DFT results

crystal; symmetry; system; theory; mean atomic volume [A^3/atom]
HfTiO4; I-4m2; -1% biaxial strain in the (100) plane; GGA-PBE; 13
TiMoSi2; Pmm2; +0.75% biaxial strain in the (001) plane; r²SCAN; 15
KTiOTe; Pmm2; -; GGA-PBE; 28
Zn3CdS2Te2; P4/mmm; -; GGA-PBE; 22